First-principles data

r2SCAN+rVV10 run on monoclinic As1 Sb1 Sr1 [Pm, No. 6] finished: Im ε_inter at ħω = 3 eV = 17, Im ε_inter at ħω = 5 eV = 9.1